According to GGA-PBEsol, neutral N on the As site (NAs) in In$_2$AlN$_2$As (No. 44) (periodic cell with 30 atoms) has a density of states N(E) averaged over approximately E$_F$ ± 0.4 eV of 0.058 states/eV per atom. According to HSE12, NiCuSn$_6$ (No. 148) has a density of states N(E) averaged over approximately E$_F$ ± 0.4 eV of 0.343 states/eV per atom. At the vdW-DF-cx level, Cu$_4$InSn$_2$Bi (No. 25) shows a density of states N(E) averaged over approximately E$_F$ ± 0.4 eV of 0.341 states/eV per atom. According to GGA-PBEsol, B replacing Te (BTe) in Zr$_5$Te$_4$ (No. 87) (site fraction 1/12) has a density of states N(E) averaged over approximately E$_F$ ± 0.4 eV of 0.711 states/eV per atom. According to MS-B86bl, Y3PtPd2In3 (P31m) has a density of states N(E) averaged over approximately E$_F$ ± 0.4 eV of 0.634 states/eV per atom. According to r2SCAN meta-GGA, Hf replacing La (HfLa) in LaPd$_4$Al (No. 65) (site fraction 1/6) has a density of states N(E) averaged over approximately E$_F$ ± 0.4 eV of 0.383 states/eV per atom. According to AM05, RuCo$_5$Cu$_2$ (No. 187) has a density of states N(E) averaged over approximately E$_F$ ± 0.4 eV of 1.041 states/eV per atom, a spin polarisation in the vicinity of the Fermi level of -30.96 % and a maximum spin magnetic moment on a single atom of 1.561 μ_B. According to r2SCAN+SOC, Lu replacing Au (LuAu) in L12 AuCu$_3$ (No. 221) (site fraction 1/8) has a density of states N(E) averaged over approximately E$_F$ ± 0.4 eV of 0.297 states/eV per atom. According to HSE06 hybrid DFT, BaCa$_3$Ir (No. 166) has a density of states N(E) averaged over approximately E$_F$ ± 0.4 eV of 0.617 states/eV per atom. At the r2SCAN meta-GGA level, a neutral Zr-site vacancy (VZr) in ZrNbZn$_6$ (No. 123) (periodic cell with 32 atoms) shows a density of states N(E) averaged over approximately E$_F$ ± 0.4 eV of 0.547 states/eV per atom. According to r2SCAN-L, Au$_5$Cu (No. 189) has a density of states N(E) averaged over approximately E$_F$ ± 0.4 eV of 0.318 states/eV per atom. According to HSE12s, Sn substituting for W in BaW4O12 (Im-3m) (1 in 8) has a density of states N(E) averaged over approximately E$_F$ ± 0.4 eV of 0.076 states/eV per atom. At the GGA-PBEsol level, Ru2RhAl3 (P4/mmm) shows a density of states N(E) averaged over approximately E$_F$ ± 0.4 eV of 0.573 states/eV per atom. At the GGA-PBEsol level, a neutral B-on-Co antisite (4-fold site) in Co5B2Si (Fmmm) (32-atom cell) (remark: doubtful: it relaxed to a cell whose proportions differ from the given one's by over 8%) shows a density of states N(E) averaged over approximately E$_F$ ± 0.4 eV of 0.857 states/eV per atom, a spin polarisation in the vicinity of the Fermi level of -12.29 %, a net spin magnetization integrated over the cell of 3.892 μ_B and a maximum spin magnetic moment on a single atom of 0.799 μ_B. According to DFT-LDA, Fe substituting for In in InTe (Fm-3m) (1 in 16) has a density of states N(E) averaged over approximately E$_F$ ± 0.4 eV of 0.483 states/eV per atom, a spin polarisation in the vicinity of the Fermi level of -13.71 %, a net spin magnetization integrated over the cell of 2.989 μ_B and a maximum spin magnetic moment on a single atom of 3.091 μ_B. According to HSE06 hybrid DFT, Sn substituting for Si in NiSiP2 (P3m1) (25% Sn) has a density of states N(E) averaged over approximately E$_F$ ± 0.4 eV of 0.246 states/eV per atom. According to GGA-PBEsol, neutral Ga on the Al site (GaAl) in Ba$_2$GaAl (No. 160) (periodic cell with 28 atoms) has a density of states N(E) averaged over approximately E$_F$ ± 0.4 eV of 0.939 states/eV per atom. At the GGA-PBEsol level, a neutral Bi-site vacancy (VBi) (6-fold site) in Rh$_3$Bi$_2$S$_2$ (No. 166) (periodic cell with 28 atoms) shows a density of states N(E) averaged over approximately E$_F$ ± 0.4 eV of 0.549 states/eV per atom. At the HSE06 hybrid DFT level, IrWO$_5$ (No. 38) shows a density of states N(E) averaged over approximately E$_F$ ± 0.4 eV of 0.200 states/eV per atom. At the GGA-PBEsol level, Sn$_5$SiGe$_6$ (No. 1) shows a density of states N(E) averaged over approximately E$_F$ ± 0.4 eV of 0.116 states/eV per atom. At the HISS level, a neutral Mg-site vacancy (VMg) in MgAu$_5$As (No. 123) (periodic cell with 28 atoms) shows a density of states N(E) averaged over approximately E$_F$ ± 0.4 eV of 0.295 states/eV per atom. At the BLYP level, Pt$_3$B$_2$ (No. 167) shows a density of states N(E) averaged over approximately E$_F$ ± 0.4 eV of 0.147 states/eV per atom. According to GGA-PBEsol, Ga substituting for In in Ag2InSe2S (Cc) (1 in 6) has a density of states N(E) averaged over approximately E$_F$ ± 0.4 eV of 0.495 states/eV per atom. According to r2SCAN meta-GGA, Ta replacing Sc (TaSc) in ScHfIr$_2$ (No. 123) (site fraction 1/8) (remark: doubtful) has a density of states N(E) averaged over approximately E$_F$ ± 0.4 eV of 0.605 states/eV per atom. According to r2SCAN meta-GGA, a neutral Zr-site vacancy (VZr) in HfZrMnFe (No. 216) (periodic cell with 32 atoms) (remark: doubtful: the cell may not be fully relaxed) has a density of states N(E) averaged over approximately E$_F$ ± 0.4 eV of 0.935 states/eV per atom, a spin polarisation in the vicinity of the Fermi level of -34.46 %, a net spin magnetization integrated over the cell of 25.06 μ_B and a maximum spin magnetic moment on a single atom of 3.307 μ_B. At the r2SCAN+SOC level, BaIrRhGa$_5$ (No. 12) shows a density of states N(E) averaged over approximately E$_F$ ± 0.4 eV of 0.418 states/eV per atom. According to GGA-PBEsol, Co2Ni2GeSi3 (Pm) has a density of states N(E) averaged over approximately E$_F$ ± 0.4 eV of 0.361 states/eV per atom. According to optB88-vdW, the neutral Ca self-interstitial ($\mathrm{Ca_{i}}$) in CaC$_6$ (No. 194) (periodic cell with 42 atoms) (remark: doubtful: the cell, or its vacuum, may be too small for this result) has a density of states N(E) averaged over approximately E$_F$ ± 0.4 eV of 0.189 states/eV per atom. According to DFT-LDA, Nb6Mo5Rh (C2/m) has a density of states N(E) averaged over approximately E$_F$ ± 0.4 eV of 0.618 states/eV per atom. At the GGA-PBEsol level, La$_2$Au$_4$Ga$_3$Sb (No. 115) shows a density of states N(E) averaged over approximately E$_F$ ± 0.4 eV of 0.491 states/eV per atom. According to DFT-LDA, Sc2MnPt9 (P4/mmm) has a density of states N(E) averaged over approximately E$_F$ ± 0.4 eV of 0.725 states/eV per atom, a spin polarisation in the vicinity of the Fermi level of 17.85 % and a maximum spin magnetic moment on a single atom of 3.574 μ_B. At the r2SCAN+SOC level, Ta$_3$Ir$_5$ (No. 65) shows a density of states N(E) averaged over approximately E$_F$ ± 0.4 eV of 0.635 states/eV per atom.